DFT results

We ran HSE06 on r2SCAN geometries on an In atom (bonded to 5 O; 3.26 Å from the defect) at interstitial H (charge -1; as H on metal; nearest metals In at 1.8 Å, In at 2.0 Å, In at 3.3 Å, Zn at 3.4 Å and Ga at 3.4 Å) in InGaZnO$_4$ in a low-density amorphous state at 5.53 g/cm³ (remark: such values missed their lab check, which had only other elements; a learned potential made the glass; usually not the lowest form at this charge) and found that its indium-115 quadrupolar coupling C_Q is 267 MHz.

When a free-standing (101) film of 12 cation layers cut from polar orthorhombic (Pca21) ZrO2 (polar axis c, bare, faces named by its polarization as cut) is calculated with r2SCAN+rVV10 (remark: not checked against measurements; the film left that phase as it relaxed, and what it became depends on the search), the surface excess energy per unit area relative to the parent crystal, averaged over both sides is 2.087 J/m^2, the total energy relative to the bulk m-phase (P21/c) is 437.2 meV per cation and the vacuum level offset ΔE$_{vac}$ (positive polar face minus negative polar face) is 0.01 eV.

When Mo(CO)6 adsorbed on a full inhibitor layer of N,N-dimethylaniline (bound by PhNMe2 → C8H10N* + ½ H2; 2.0 per nm²), less one molecule per cell, on bare W(110) (1.48 nm² cell, gas at 10 Pa) is calculated with transition-state theory on r2SCAN+rVV10 (remark: not checked against measurements; the adsorbed molecule has taken so much charge that it has all but reacted; with estimated vibrations), the log10 of the equilibrium fractional coverage of the molecular (non-dissociated) precursor state at 250 °C, ignoring its reactions is 0.0.

We ran optB88-vdW//rev-vdW-DF2 on CO adsorbed on Mo(321) precovered with 10.8 N per nm² (1.11 nm² cell) (remark: the same calculation in rev-vdW-DF2 missed its lab check on clean surfaces; the surface itself rearranges; the layer rearranges into a lower form than its reference; the search may have missed a lower arrangement of the layer) and found that its energy of adsorption (negative = exothermic) is -1.65 eV and its ΔE$_{ads}$ relative to the clean surface (positive = weaker adsorption) is 0.47 eV.

When the gas-phase dissociative electron attachment e⁻ + RhCp(CO)(PF3) → RhCp(CO) + PF3⁻ is calculated with ωB97M-V//ωB97X-D3(BJ) (remark: not checked against measurements; a ground state's spin is unsure), the thermochemical threshold E$_{th}$(0 K) is 2.64 eV.

We ran r2SCAN+rVV10 on trimethylaluminium adsorbed on a full inhibitor layer of bis(dimethylamino)dimethylsilane (bound by SiMe2(NMe2)2 + H* → SiC4H12N* + C2H7N; 2.1 per nm²) on a-SiO$_2$ (4.1 OH/nm²) (1.45 nm² cell) (remark: one patch of a glass that a learned potential made; the slab has a lower form) and found that its shortest distance from the molecule's Al to an inhibitor's N is 2.09 Å, its height of the precursor's Al relative to the undisturbed layer's topmost non-H atom is 1.8 Å and its adsorbate net charge from Bader analysis is 0.00 e.

When one Ta atom on free-standing pristine monolayer 1T-PtSe2 is calculated with r2SCAN+rVV10 (remark: this method missed its lab check; may not be converged), the binding strength at the deepest site, measured from the isolated atom (positive if bound) is 7.39 eV, the saddle-point energy for permeation relative to the free atom is -6.14 eV, the energy of the Ta atom at its global minimum site, bulk Ta as reference is 0.91 eV and the formation energy of the pass-through transition state, referenced to bulk Ta is 2.16 eV.

We ran scalar-relativistic CCSD(T) on an isolated pair of neutral Co and W atoms (lowest electronic state found, relative to the separate atoms) (remark: not checked against measurements; lacks spin-orbit coupling, which matters here; less sure, as one determinant describes the pair poorly) and found that its pair potential V(r) at r = 2 Å is -0.918 eV.

When the gas-phase dissociative electron attachment e⁻ + SnMe3(Me-amd) → SnMe2(Me-amd) + CH3⁻ (Me-amd: N,N'-dimethylacetamidinato) is calculated with r2SCAN-D4//ωB97X-D3(BJ) (remark: not checked against measurements), the thermochemical threshold E$_{th}$(0 K) is 2.69 eV.

When cyclo[CH(SiCl3)CHCHCHCH] adsorbed on Si-terminated C49-TiSi2(021) (axes a < c < b) is calculated with detailed balance with unit sticking on r2SCAN+rVV10//rev-vdW-DF2 (remark: the same calculation in rev-vdW-DF2 missed its lab check on binding energies), the common logarithm of the desorption rate coefficient k$_{des}$ in s⁻¹ at 200 °C is 5.3, the common logarithm of the desorption rate coefficient k$_{des}$ in s⁻¹ at 300 °C is 7.7 and the common logarithm of the desorption rate coefficient k$_{des}$ in s⁻¹ at 400 °C is 9.3.

We ran r2SCAN+rVV10 on the band of the Si-H stretch of SiH bonded to three Si (2 modes per cell) at the reacting site after the step SiH2Cl* → SiH* + HCl(g) (at two bonded surface atoms (Si-SiH2Cl and Si-H)) on otherwise H-terminated Si(110) (1.3 nm² cell) (remark: the product may have lower forms) and found that its mean length of the bonds involved in the stretch is 1.493 Å and its Cartesian IFC between the bonded atoms in the bond direction is 15.9 eV/Å².

We ran rev-vdW-DF2//r2SCAN+rVV10 on the removal of one surface atom as Ge(g) on initially bare Ge(100), with buckled dimers (p(2×2)), after adsorbing 1.6 O per nm² (1.28 nm² cell) (remark: not checked against measurements; a rebuilt layer, which a real surface needn't reach; an upper bound) and found that its lowest removal energy found among the sites, with any ligands supplied by the surface is 4.64 eV.

We ran LAK on r2SCAN geometries on an In atom (neighbours O at 2.13, 2.14, 2.18, 2.20, 2.20 and 2.26 Å; nearest metal Ga at 3.04 Å; 3.17 Å from the defect) at interstitial H (charge +1; as a hydroxyl; nearest metals Ga at 2.4 Å, In at 2.7 Å, Ga at 2.8 Å, In at 2.8 Å and In at 2.8 Å) in amorphous In-Ga-Zn oxide (In:Ga:Zn = 4:2:3) (remark: such values missed their lab check, which had only other elements; a learned potential made the glass; the sign means little, as η is near 1) and found that its indium-115 quadrupolar coupling C_Q is -39 MHz and its η (EFG) is 0.96.

When the reaction Ni(tmeda)Cl2* → Ni(CH3N(CH3)CH2CHN(CH3)CH3)Cl2* + H* on Si-terminated NiSi2(111) (tmeda: tetramethylethylenediamine) is calculated with RPBE//rev-vdW-DF2 (remark: this method puts whole depositions too far uphill; may be bound too weakly, as this method favours another spin), the reaction energy for separately adsorbed reactants and products is 1.14 eV.

We ran r²SCAN on the N-H pair (N$_{\mathrm{O}}$–H$_{\mathrm{i}}$) in anatase (titanium dioxide) (charge 0, Cs symmetry, atom: the defect's H, with 1 N as neighbours) and found that its d(H···O) in N–H···O (nearest facing acceptor) is 2.19 Å, its N···O distance to the nearest acceptor that the N–H bond points toward is 2.67 Å and its N-H···O angle to the nearest acceptor that the N-H bond points toward is 106 degrees.

We ran rev-vdW-DF2 with HSE06 band edges on a Pb atom occupying a Si lattice site in zinc-blende Ge$_{0.5}$Si$_{0.5}$ (with the pure elements as reservoirs) (remark: not checked against measurements) and found that its formation energy for E$_F$ in the middle of the band gap is 1.30 eV and its defect charge state q (E$_F$ at midgap) is 0.00 e.

We ran r2SCAN+rVV10 on the reaction P-O + H2O → P-OH + H-O of one molecule with one P-O bond in PSG with a 1:8 P:Si atomic ratio (modeled as Si$_{32}$P$_4$O$_{74}$) (at one 1.59 Å bond picked as typical, with the attacked P bonded to 4 O, and the leaving O to 2 P at an angle of 133° to the bond, with the molecule beside it, before it reacts) (remark: the glass is a bond-switching model) and found that its internuclear distance r between the attacked phosphorus and the leaving oxygen is 1.59 Å, its distance from the molecule-derived O to the attacked P site is 3.64 Å, its distance of the transferred hydrogen atom from the molecule's oxygen atom is 0.97 Å and its separation between the departing oxygen and the hydrogen being transferred is 3.85 Å.

We ran B3LYP-D4/C-PCM with no outer waters on [Cd(OH)(H$_2$O)$_5$]⁺(aq) (octahedral, singlet) and found that its O-H bond distance (most positive H) is 0.971 Å, its ZPVE is 341.8 kJ/mol and its CN(Cd) is 6.

We ran r²SCAN on a Zn atom (with a share of the trapped electrons; neighbours O at 1.94, 2.03 and 2.07 Å; nearest metal Zn at 2.59 Å; 4.35 Å from the defect) at interstitial H (charge -1; as a hydroxyl; nearest metals Zn at 2.3 Å, Zn at 2.4 Å, Ga at 2.6 Å, Ga at 2.6 Å and Ga at 2.9 Å) in amorphous Ga-Zn oxide (Ga:Zn = 1:2) (remark: a learned potential made the glass; metals trap two of the electrons, and in HSE06 such forms are almost never as stable as charge +1) and found that its n$_s$(defect) − n$_s$(no defect) within the same atom's sphere is 0.06.

We ran harmonic transition-state theory on optB88-vdW//rev-vdW-DF2 on the reaction TiH(N(CH3)2)2Cl* → Ti(N(CH3)2)2Cl* + H* on Al-terminated Al3Ti(110) (remark: the same calculation in rev-vdW-DF2 missed its lab check on barriers) and found that its log10 of the forward rate coefficient in s⁻¹ at 200 °C is 5.8, its log10 of the forward rate coefficient in s⁻¹ at 300 °C is 7.2, its log10 of the forward rate coefficient in s⁻¹ at 400 °C is 8.2 and its common logarithm of the rate constant of the back reaction in s⁻¹ per site, at 300 °C and unit coverages is 8.4.

When a vacuum-separated HfO$_2$ (100) slab containing 2 cation planes and constructed from the nonpolar orthorhombic structure (space group Pbcn) (indexed on a 4.9 × 5.7 × 5.2 Å cell, bare) is calculated with r2SCAN+rVV10 (remark: not checked against measurements; the film left that phase as it relaxed, and what it became depends on the search), the half the slab's total excess 2D stress along the 5.20 Å lattice vector (tensile positive) is 0.84 N/m, the excess stress per surface transverse to the 5.20 Å cell edge (positive values tensile) is 3.14 N/m and the per-face excess shear stress magnitude along the 5.20 Å cell vector is 5.42 N/m.

When the boundary in a bicrystal of WC-type MoP twinned on (40-43) is calculated with PBEsol + Landauer transport (remark: the same calculation in r2SCAN missed its lab check on pure metals' clean boundaries), the RA is 2.04 fΩ m², the R̄ is 58.1 % and the Landauer conductance per unit area is 0.2843 ×10¹⁵ S/m².

We ran r2SCAN+rVV10 on rev-vdW-DF2 geometries on an ordered monolayer of the amine C12H27N (R-NH2 → RNH2*, R = dodecyl) on clean monoclinic WO$_3$(001) (3.69 molecules per nm², 2 per cell) (remark: not checked against measurements) and found that its ΔE$_{rxn}$ per molecule (vs uncoated surface + gas, negative if favourable) is -2.55 eV.

When an O atom (bonded to 3 In at 2.07 to 2.28 Å) in amorphous ternary oxide containing indium and gallium in a mole ratio of 1 to 1 (defect-free, quenched sample 2) is calculated with LAK on r2SCAN geometries (remark: such values missed their lab check; a learned potential made the glass), the oxygen-17 quadrupolar coupling C_Q is 3.69 MHz.